DFT results

Formula	Symmetry	System	Theory	Remark	Electron affinity [eV]
monoclinic InVO4	C2/m	(001) surface, ending in O over V, from the bulk band edges	r2SCAN	-	5.1
Ni3V2O8	Cmce	(010) surface, ending in half a plane of O over NiVO2, from the bulk band edges	HSE06	-	4.8
Ba3MnSn2O9	No. 164	(10-10) face, a half-occupied layer of O termination above BaMnO, from the bulk band edges	HSE06	-	4.7
Sr5CaSe6	No. 12	(10-1) face, Sr5CaSe6 termination above Sr5CaSe6, from the bulk band edges	r²SCAN+rVV10	-	2.2
In2Te5(II)	No. 15	(001) face, Te termination above Te and In, from the bulk band edges	r²SCAN+rVV10	-	4.1
BaV3O8	No. 11	(10-1) face, O termination above V, O, 2 O and VO2, from the bulk band edges	r²SCAN+U	-	5.3
CdZn2Te3	No. 9	(010) face, CdZnTe termination above Te, from the bulk band edges	HSE06	-	3.6
In2Te2Se	No. 9	(010) face, TeSe termination above In, from the bulk band edges	r²SCAN+rVV10	-	4.2
AgCuHgGeS4	No. 82	(103) face, S termination above Ge, from the bulk band edges	HSE06	-	4.9
Sc2Se3	No. 12	(010) face, ScSe2 termination above Sc2Se2, from the bulk band edges	HSE06	-	4.2
stannite-type Cu2FeSnSe4	-	(110) face, a half-occupied layer of Se termination above 2 Cu, from the bulk band edges	HSE06	-	4.8
MgHg2Se3	Imm2	(010) surface, ending in HgSe over MgSe, from the bulk band edges	r²SCAN+rVV10	-	5.6
double perovskite Ca2CoWO6	-	(10-1) face, O termination above O, from the bulk band edges	r²SCAN+U	-	3.5
ordered Mg0.5Zn0.5Se	No. 122	(101) face, a half-occupied layer of Se termination above Mg, from the bulk band edges	HSE06	-	3.5
SrMg2P2	P-3m1	(0001) surface, ending in Mg over P, from the bulk band edges	r2SCAN	-	2.2
Ca2MnTa2O8	No. 15	(001) face, a half-occupied layer of O termination above a half-occupied layer of O, a half-occupied layer of O and O, from the bulk band edges	HSE06	-	2.1
Rb2C2O4	Pbam	(021) surface, ending in O over Rb, from the bulk band edges	r2SCAN	-	2.0
Na2S2O6·2H2O	Pnma	(011) surface, ending in O over O and Na, from the bulk band edges	HSE06	-	1.0
Na2CuCrF7	No. 62	(110) face, a half-occupied layer of F termination above F, F, 2 F, 2 F, Na4Cu2Cr2, 2 F, 2 F, F, F and 2 F, from the bulk band edges	r²SCAN+U	-	5.5
K3AsS4	No. 62	(011) face, S termination above KS, from the bulk band edges	HSE06	-	2.5
Ba2Mg12Sn7	No. 147	(11-20) face, Sn termination above Mg, from the bulk band edges	HSE06	-	2.9
SrW2O6	No. 12	(001) face, a half-occupied layer of Sr termination above 3 O, from the bulk band edges	HSE06	-	0.9
Cu2MgGeSe4	I-42m	(101) surface, ending in half a plane of Mg over Se, from the bulk band edges	r2SCAN	-	5.0
Ba3Sn2P4	No. 14	(100) face, Ba (out of BaSn) termination above a half-occupied layer of P, a half-occupied layer of P, Sn, 2 Ba, Sn (out of BaSn) and P, from the bulk band edges	r²SCAN+rVV10	The ionisation energy lies outside the usual range, so it may be wrong	0.6
ZnIn2TeSe3	No. 1	(001) face, a half-occupied layer of In termination above Te, from the bulk band edges	HSE06	-	4.0
InAl3N4	Cm	(001) surface, ending in In over N, from the bulk band edges	r2SCAN	-	1.9
Ba2In2O5	No. 25	(010) face, a half-occupied layer of InO termination above O, from the bulk band edges	r2SCAN	-	3.4
Hf2Pt2InSb	No. 122	(001) face, 2 Pt termination above Hf2InSb, from the bulk band edges	r2SCAN	-	3.9
SrZrSi2O7	No. 14	(100) face, O termination above O and Si, from the bulk band edges	r2SCAN	-	2.3
SrNiRuO6	No. 5	(021) face, O termination above Ni, from the bulk band edges	HSE06	-	5.2
WOF3	No. 19	(100) face, F (out of OF) termination above F, F, W, O (out of OF), OF, W, F, F, F, F, W, OF and OF, from the bulk band edges	r²SCAN+U	-	6.9
MnSe	No. 186	(10-10) face, MnSe termination above MnSe, from the bulk band edges	HSE06	-	3.5